First-principles data

Task: estimate the ensemble Monte Carlo (on r2SCAN's valleys corrected by HSE06) result for orthorhombic AgInS₂ (bands: hse06, direction: fastest, kelvin: 300, field: 100, length: 50).
Answer: electron v_avg from x = 0 to 50 nm under an applied field of 100 kV/cm 2.97 10⁷ cm/s and μe along the field (Monte Carlo) 810 cm² V⁻¹ s⁻¹

Q: What does ensemble Monte Carlo (on r2SCAN's valleys corrected by HSE06, with an input set by hand) give for Ga1 Hg1 Li1 Te3 (C222₁) (bands: hse06, direction: fastest, kelvin: 300, field: 100, length: 50, height: 0.8) (remark: with an input chosen by hand)?
A: The electron v_avg from x = 0 to 50 nm under an applied field of 100 kV/cm is 3.03 10⁷ cm/s and the μe along the field (Monte Carlo) is 640 cm² V⁻¹ s⁻¹.